According to LAK on r2SCAN geometries, an O atom (bonded to 2 In and 1 Zn; to 2 In and 2 Zn without the defect; 2.76 Å from the defect) at an O vacancy holding one H (charge -1; as H on metal; the missing O was bonded to 2 In and 1 Zn; nearest metals In at 1.7 Å, Zn at 1.8 Å, In at 2.6 Å, Zn at 2.8 Å and In at 3.0 Å) in indium zinc oxide (amorphous, 1 In per 5 Zn) (remark: such values missed their lab check; a learned potential made the glass; it may ionize in a larger cell; metals trap two of the electrons, and in HSE06 such forms are almost never as stable as charge +1; the sign means little, as η is near 1) has a ¹⁷O C_Q of 2.15 MHz.
At the HSE06 level, an As vacancy with added F near the interface of Al2O3 on As-terminated In0.5Ga0.5As(001) (1.1 Å into the In0.5Ga0.5As from interface 1, the upper As-terminated (001) face of In0.5Ga0.5As against Al2O3) (remark: one site in one model; this method missed its lab check) shows an isotropic Ga-69 hyperfine coupling constant of the atom with the largest spin density, charge state +1 of 1635.7 MHz.
At the rev-vdW-DF2 level, atomic I on the (111) facet of Ir precovered with 2.5 N,N′-dimethylacetamidinate ligands per square nanometre (1.61 nm² cell, Me-amd: N,N'-dimethylacetamidinate) shows a q_ads (Bader) of -0.11 e, an adsorption-induced work function shift Δφ of -0.02 eV and a highest adsorbate normal-mode frequency (harmonic approximation) of 107 1/cm.
According to HSE06, interstitial hydrogen close to the interface of amorphous Al2O3 with the (001) face of In2O3 in the bixbyite structure (2.6 Å into the bixbyite In2O3 from interface 2, bonded to 1 O at charge +1, bonded to 1 Al + 1 In at charge -1) (remark: one site in one model; one charge is only metastable; this method missed its lab check) has a +1/0 transition level above the VBM of bixbyite In2O3 of 5.40 eV, a transition level below conduction band of bixbyite In2O3 (+1/0) of -2.80 eV, an E(+1/0) − E_V, with E_V of amorphous Al2O3 of 4.96 eV and a trap level (+1/0) below E_C of a-Al2O3 of 0.47 eV.
At the rev-vdW-DF2 level, the TS geometry for migration of atomic nitrogen into the NiAl(100) surface terminated by Al (most weakly bound N adatom at a coverage of 4.5 atoms/nm² (3 per cell), the rest remaining adsorbed, between its most stable surface site and its most stable subsurface site within 2.15 Å of the surface) shows a frozen-host vibration frequency of the nitrogen atom for the softer of its two modes transverse to the path of 470 1/cm and a ν_⊥(N) (higher of two modes perpendicular to the path, fixed host) of 644 1/cm.
According to LAK on r2SCAN geometries, As-doped ZnTe (F-43m, 5.6×10²⁰ cm⁻³, 3.12% of Te sites substituted) (periodically repeated neutral impurity, at the pure host's r2SCAN+rVV10 lattice constants, SOC not included) (remark: not checked against measurements) has a VBM shift upon doping, with host-core alignment of 0.073 eV, a Bloch spectral weight of the VB edge of 97 %, an As character of the VBM of 4.0 %, an energy shift of the bottom of the conduction band on doping, with the cores of the host atoms lined up of 0.014 eV, a band-unfolding weight of the CBM state of 99 % and an arsenic character of the conduction band edge of 1.8 %.
At the DD-PBE0 on HSE06 geometries level, a pair made of Al on the Si site and Al on the Si site in 4H-SiC (4H polytype, charge 0, spin 1, on the quasi-cubic site of Si and the quasi-cubic site of Si, about Cs symmetry, nucleus: Al with 4 C at 1.96 to 2.00 Å, part of the defect, 1.99 Å from the atom with the most spin, mean of 2 alike) (remark: the ground state is unsure; probably depends on the cell's size) shows an aluminum-27 nuclear quadrupole coupling eQV_zz/h of 4.56 MHz and a net spin within the atom's Voronoi cell of 0.029 electrons.
According to r2SCAN+rVV10//rev-vdW-DF2, the reaction Co(CO)3(NO)* → Co(CO)3* + NO* on Si-terminated CoSi2(111) precovered with 2.7 N(CH3)2 per nm² (1.12 nm² cell) (remark: the same calculation in rev-vdW-DF2 missed its lab check on clean surfaces' barriers; the clean surface's value is doubtful; DFT didn't follow the whole path) has a TS energy shift, covered minus clean surface, gas-referenced of -0.38 eV.
At the LAK on r2SCAN geometries level, an In atom (bonded to 6 O and 1 H; to 6 O without the defect; 1.96 Å from the defect) at interstitial H (charge -1; as H on metal; nearest metals Zn at 1.7 Å, Zn at 2.0 Å, In at 2.0 Å, In at 2.8 Å and Zn at 3.3 Å) in amorphous In-Zn oxide (In:Zn = 1:2) (remark: such values missed their lab check, which had only other elements; a learned potential made the glass; it may ionize in a larger cell; usually not the lowest form at this charge) shows a ¹¹⁵In NMR quadrupolar coupling parameter C_Q of -96 MHz.
According to PBEsol on r2SCAN geometries, vacancy-mediated Ti diffusion in NbB2 (space group #191) (occupying the Nb lattice site, associated with a missing Nb atom) (remark: not checked against measurements; activation energies built on it missed their lab check) has an activation energy for migration within the (001) plane of 6.37 eV, an E_m (3D), upper bound of 8.78 eV and a highest transition-state energy among the impurity hops, referenced to the ground-state impurity–vacancy complex of 5.34 eV.
According to r2SCAN, an O atom (bonded to 3 In and 1 Zn; to 2 In and 1 Zn without the defect; 3.32 Å from the defect) at interstitial H (charge -1; as H on metal; nearest metals In at 1.8 Å, In at 1.9 Å, Zn at 2.6 Å, In at 3.2 Å and Zn at 3.5 Å) in amorphous In-Zn oxide (In:Zn = 2:1) (remark: not checked against measurements; a learned potential made the glass; usually not the lowest form at this charge; without the cell's charged background, about 0.2 eV higher per unit of positive charge; with the core hole its sign may differ) has an initial-state ΔBE(O 1s) vs. the O mean in the defect-free film of -0.10 eV and an initial-state ΔBE(O 1s) vs. the same atom without the defect of 0.24 eV.
According to r2SCAN on HSE06 geometries, a pair made of Y on the Al site and C on the Al site in sapphire (Al2O3) (charge +2, spin 1/2, about C1 symmetry, nucleus: Al with 5 O at 1.80 to 1.95 Å, 1.85 Å from the atom with the most spin) has an aluminum-27 nuclear quadrupole coupling eQV_zz/h of 6.03 MHz and a net spin within the atom's Voronoi cell of -0.003 electrons.
According to LC-ωPBE-D3(BJ)/SMD//B3LYP-D4 with no outer waters, the aqueous equilibrium [Zr(OH)4(H2O)2] + C6H13NO4 ⇌ [Zr(C6H10NO4)(OH)(H2O)2] + 3 H2O (ligand, in any protonation state: bicinate) (remark: not checked against measurements, and ωB97M-V/SMD's mean absolute error on binding constants is 9.3 log units) has a log10(K_eq) at T = 25 °C of 9.4.
At the HSE06 level, interstitial Ag in ferroelectric LiTaO3 (space group R3c) (with the pure elements as reservoirs) (remark: a lower state may be missing; the guest may have taken a host atom's site; not checked against measurements) shows a formation energy at the VBM for charge state 0 of 4.49 eV.
At the r2SCAN ΔSCF on r2SCAN+rVV10 geometries level, a C atom (bonded to F and 2 C, and to Ta of the surface) of intact adsorbed hexafluorobutadiene on structurally distorted (100)-oriented cubic TaN with a bare surface (0.65 nm⁻² coverage) (remark: its lab check passed, but had no case like this; the thin slab distorts; the surface is metastable, as it has a lower form; the slab is probably too thin, so it may be 0.4 eV off; at best metastable, as a reacted form is lower) shows a C 1s binding energy (referenced to the Fermi level, calibrated to one measured line) of 286.89 eV.
According to rev-vdW-DF2, an ordered monolayer of the amine C4H11N (R-NH2 → RNH2*, R = butyl) on bare Pd(111) (3.81 molecules per nm², 1 per cell) (remark: this kind of calculation missed its lab check; r2SCAN+rVV10's magnetism here may be an artefact) has a z_max(molecules) − z_max(uncoated surface), excluding H atoms of 4.9 Å.
At the r2SCAN level, Ta_Al at the (211) twin boundary in θ-CuAl2 (0.74 nm² per solute atom) (remark: not checked against measurements) shows a free-surface minus interface segregation energy per solute atom (Rice-Wang, negative = embrittling), with the most stable site on either fracture surface of 0.62 eV, a change in work of separation per area, solute in the most favourable surface site on either side of the fracture of 0.13 J m-2 and a surface binding energy of the solute with respect to a substitutional site in bulk CuAl2, most stable site on either fracture surface, negative for binding of -0.03 eV.
At the ωB97X-D3(BJ) level, the transition state of the gas-phase abstraction Ir(acac)(cod) + CH3 → Ir(CH3C(O)CHC(CH2)O)(cod) + CH4 (doublet path; acac: acetylacetonate, cod: 1,5-cyclooctadiene) shows a C-H distance (breaking bond) of 1.29 Å, a MBO(C–H) for the breaking bond of 0.56, a length of the forming C–H bond of 1.40 Å and a Mayer bond order between the bond-forming C and H atoms of 0.49.
At the r2SCAN level, an In atom (bonded to 5 O; 3.27 Å from the defect) at an O vacancy holding one H (charge +1; as H on metal; the missing O was bonded to 1 In and 2 Ga; nearest metals Ga at 1.8 Å, In at 2.3 Å, Zn at 2.8 Å, Zn at 2.8 Å and Zn at 3.1 Å) in amorphous In-Ga-Zn oxide (In:Ga:Zn = 1:2:1) (remark: not checked against measurements; a learned potential made the glass; without the cell's charged background, about 0.2 eV higher per unit of positive charge; with the core hole its sign may differ) shows an initial-state ΔBE(In 1s) vs. the In mean in the defect-free film of -0.12 eV and an initial-state ΔBE(In 1s) vs. the same atom without the defect of -0.08 eV.
At the HSE06 on r2SCAN+rVV10 geometries level, a complex of Mg-for-Ga and Hf-for-Ga substitutions at a (21-30)-plane 180° domain wall in the wurtzite phase of GaN (IDB* domain wall, kink-to-kink distance 2½ cells, step carried by the kinks already present, charge 0, two-site defect at (0.333, 0.667, 0) and (-0.667, -0.333, 0) of the nonpolar parent unit cell, planar defect density of 1 per 87 Å² of wall) (remark: not checked against measurements) shows a binding energy between defect and domain wall, E_b > 0 for attraction of 0.123 eV and an abs(ΔE) between the two domains of 0.000 eV.
At the optB88-vdW//rev-vdW-DF2 level, the loss of one H atom from a ligand of adsorbed Pt(acac)2 yielding Pt(CH3C(O)CHC(CH2)O)(acac)* and H* on Pt(111) (acac: acetylacetonate) (remark: this method puts whole depositions too far uphill) shows a reaction energy with each species adsorbed separately of -0.18 eV.
At the ωB97M-V//ωB97X-D3(BJ) level, the gas-phase dissociation WCl5(py)⁻ → WCl4(py) + Cl⁻ (py: pyridine) (remark: not checked against measurements) shows a 0 K dissociation energy of 2.37 eV.
According to RPBE on r2SCAN geometries, Sn on Ni's site in amorphous Ni50Ta50 (mean over sites) (remark: not checked against measurements; a learned potential made the glass; only 2 sites gave a value; sites were chosen for an easy hop of the host's atom) has an attractive interaction energy with a neighbouring Ni vacancy (negative if repulsive) of 0.34 eV.
At the RPBE//r2SCAN+rVV10 level, the reaction O-H* + SiMe2Cl2 → O-SiMe2Cl* + HCl (first ligand exchange) on OH-terminated α-cristobalite SiO2(101) with 4.9 OH nm⁻² as single silanols (periodic cell with a 1.63 nm² cross section) (remark: not checked against measurements) shows an energy change on reactant adsorption (adsorbed minus separated) of 0.14 eV, an energy of reaction ΔE_r (reactants and products both separated) of -0.01 eV, an overall reaction energy at the most favourable site found (isolated reactants → isolated products) of -0.03 eV, a net energy change for adsorption plus surface reaction, starting from separated reactants and excluding product desorption of 0.28 eV and a gaseous product desorption energy of -0.29 eV.
According to RPBE, a single Ir adatom at an A step (with a square microfacet) of Al(111) (remark: the adatom is metastable, as it's lower once it enters or rearranges the surface) has an adsorption energy difference between the foot of the step and the terrace (step minus terrace, negative if the step is favored) of -1.354 eV.
At the HSE06 level, a pair made of a vacant O site and Na on the Mg site in rock salt MgO (charge 0, spin 1/2, about C4v symmetry, nucleus: O with 6 Mg at 2.09 to 2.13 Å, 2.09 Å from the atom with the most spin, mean of 4 alike) shows an isotropic part of the ¹⁷O hyperfine tensor of -17.8 MHz, an A_dip(¹⁷O) (A∥ = A_iso + 2A_dip) of -3.29 MHz, a net spin within the atom's Voronoi cell of 0.022 electrons, a s-projected spin magnetization within the atom's PAW sphere of 0.002 electrons and a p contribution to the site's PAW-sphere spin magnetisation of 0.015 electrons.
At the B3LYP-D4/C-PCM level, the first transition state (TS1) for HF2⁻ attack on In(OH)F(H2O)-NHIn(OH)2(H2O) (a cluster representing InN) leading to In–N bond rupture in water (3 further explicit waters, etchant at 1 mol/L, a path on which the metal first binds the new group; at this point: In-F forms and In-O breaks) shows an indium–nitrogen separation along the bond to the leaving group of 2.179 Å, a magnitude of the imaginary wavenumber of 99 1/cm, a length of the forming In–F bond of 2.554 Å and an angle θ between the incipient bond and the bond to the leaving group (LG) of 81 deg.
At the r2SCAN+rVV10 level, the reaction Ga(CH3)3(g) → Ga(CH3)2* + CH3* (dissociative adsorption) at the two atoms of one dimer (bare Ge and bare Ge) on otherwise Cl-covered Ge(001)-2×1 (2.56 nm² cell) (remark: not checked against measurements) shows an E(product) − E(separated reactants) of -2.57 eV.
According to r2SCAN, an O atom (bonded to 4 In; 2.58 Å from the defect) at an O vacancy holding one H (charge +1; as H on metal; the missing O was bonded to 4 In; nearest metals In at 2.0 Å, In at 2.4 Å, In at 2.4 Å, In at 2.9 Å and In at 3.4 Å) in indium zinc oxide (amorphous, 5 In per 1 Zn) (remark: not checked against measurements; a learned potential made the glass; without the cell's charged background, about 0.2 eV higher per unit of positive charge; with the core hole its sign may differ) has an initial-state ΔBE(O 1s) vs. the O mean in the defect-free film of 0.31 eV and an initial-state ΔBE(O 1s) vs. the same atom without the defect of 0.37 eV.
At the HSE06 on r2SCAN+rVV10 geometries level, AlN in the layered hexagonal phase constrained to stay flat, with P replacing 8.33% of the anions (Al48P4N44 cell at its equilibrium lattice parameters) (remark: this method missed its lab check) shows a calculated energy band gap (counting any defect levels) of 3.86 eV.
According to RPBE//r2SCAN+rVV10, the reaction O-H* + Ga(NMe2)3 → O-Ga(NMe2)2* + HNMe2 (first ligand exchange) on hydroxylated rutile SnO2(110) with 4.7 terminal OH and 4.7 bridging OH per nm² (1.29 nm² slab cell) (remark: not checked against measurements; a structure isn't fully relaxed; charge probably enters the slab's conduction band, so it's sensitive to the k-mesh and method; sensitive to the slab's thickness) has a reaction energy from separated reactants to separated products, best site found of -0.09 eV.
According to HSE06 on r2SCAN geometries, a Ga atom (bonded to 4 O at 1.85 to 1.91 Å) in indium gallium oxide (amorphous, 1 In per 5 Ga) (quenched sample no. 8, free of defects) (remark: such values missed their lab check; a learned potential made the glass) has a ⁷¹Ga quadrupolar coupling constant C_Q of 21.0 MHz.